Computed values

Crystal	Space group	System	Method	Remark	Result
monoclinic AgLa$_{3}$O$_{6}$	P2/m	(110) face, 6.4-Å-thick slab	MACE-MPA-0 (machine-learned potential)	-	surface energy 0.6 J/m2
orthorhombic Co$_{3}$TaTi$_{2}$	Imma	(001) face, 17.6-Å-thick slab	HSE	-	computed band gap 0.0 eV
orthorhombic NiCoAs	Pnma	-	HSE	-	computed band gap 0.0 eV
tetragonal RuRb$_{2}$Cl$_{4}$Br$_{2}$	I4/mmm	(100) face, 14.2-Å-thick slab	GGA-PBEsol	-	density of states within about 0.2 eV of the Fermi level 0.663 states/eV per atom; spin polarisation near the Fermi level -99.90 %; largest spin moment on one atom 1.335 μB
monoclinic Pt$_{3}$SnS$_{4}$Se$_{4}$	Cm	freestanding sheet, 1L	rVV10	doubtful	ionization potential 5.9 eV
CaNiAl	-	(010) film, about 8 Å thick (on the ordered crystal's own axes), with Pt for the outermost Ni	GGA-PBEsol	-	density of states within about 0.2 eV of the Fermi level 0.434 states/eV per atom
tetragonal AlLa$_{5}$Mg$_{4}$	P4/mmm	-	PET-OMat-S (machine-learned potential)	-	shear modulus (Hill average) 18.84 GPa; Young's modulus (Hill average) 47.90 GPa; elastic constant C11 44.80 GPa; elastic constant C12 29.40 GPa; elastic constant C13 29.91 GPa; elastic constant C33 45.64 GPa
monoclinic Re$_{3}$Cl$_{8}$F	C2/m	middle pair	HSE	doubtful: the cell may not be fully relaxed	computed widest gap near the Fermi level 1.335 eV; computed gap between filled and empty levels 1.335 eV